Calculated properties

MACE-MPA-0 (machine-learned potential) run on RuGa2 (P4/mmm) finished: lowest optical phonon at the zone centre (negative if imaginary) = 121.1 cm⁻¹
DFT-HSE06 run on AlScGe2O7 (C2, no. 5) finished: mean electron mass = 0.42 electron masses
DFT-r2SCAN run on Au5Pd2Zn (I4/mmm, no. 139) finished: density = 15.96 g/cm³, mean distance to the nearest neighbour = 2.816 Å, lattice constant a = 4.125 Å, mean distance from the Au site to its 12 nearest neighbours = 2.856 Å
LDA+SOC run on VCo4Al3 (P4/mmm, no. 123) finished: net moment = 0.14 μB per atom
HSEsol run on Au2Ag2In (C2/c) finished: calculated band gap = 0.00 eV
DFT-PBEsol run on PdIr2Si2 (P-3m1, no. 164) finished: volume = 14.3 Å³ per atom
PBE0 run on MgAl10O16 (R3m), -0.8% uniaxial strain along [1-100] finished: calculated smallest direct gap = 7.497 eV
MACE-MPA-0 (machine-learned potential) run on Rb2PdO2 (Immm, no. 71) finished: shear modulus (Hill average) = 13.82 GPa, Young's modulus (Hill average) = 37.55 GPa, Poisson's ratio (Hill average) = 0.359, longitudinal speed of sound in a polycrystal = 3.419 km/s, transverse speed of sound in a polycrystal = 1.605 km/s, elastic Debye temperature = 201.0 K
DFT-r2SCAN run on RuCuP (F-43m, no. 216) finished: bulk modulus = 204 GPa
vdW-DF3-opt1 run on AgAuSn (F-43m, no. 216) finished: elastic constant C44 = 7.45 GPa, Poisson's ratio (Hill average) = 0.469, longitudinal speed of sound in a polycrystal = 2.959 km/s, transverse speed of sound in a polycrystal = 0.710 km/s, elastic Debye temperature = 86.09 K
DFT-PBEsol run on Ir2Rh3Ag (P3m1, no. 156), keeping the Ir2Co3Ag lattice finished: density of states within about 0.2 eV of the Fermi level = 1.042 states/eV per atom
r²SCAN0 run on chalcopyrite CuAlSe2, +0.5% uniaxial deformation along [001] (remark: doubtful: the differences between the cells may be largely numerical noise or rounding) finished: calculated smallest direct gap = 3.270 eV [experiment: unstrained CuAlSe2 (I-42d): band gap 2.67 eV (direct)]
DFT-r2SCAN run on CaMgSn2O6 (Pmn21, no. 31) finished: energy of formation = -2.38 eV per atom
DFT-HSE06 run on Li4NpO5 (I4/m, no. 87) finished: largest spin moment on one atom = 0.975 μB
DFT-r2SCAN run on SnSeO5 (C2/c, no. 15) finished: density = 4.582 g/cm³, mean distance to the nearest neighbour = 1.733 Å, lattice constant a = 6.996 Å, lattice constant b = 8.791 Å, lattice constant c = 7.185 Å, β of the conventional cell = 114.4 °
r²SCAN-L run on WMn2Ge (P4/mmm, no. 123), biaxially strained by +0.75% in the (001) plane finished: reflectance at 589 nm = 63.83 %, refractive index at 589 nm = 3.959, extinction coefficient at 589 nm = 4.380, refractive index at 193 nm = 1.511, extinction coefficient at 193 nm = 2.766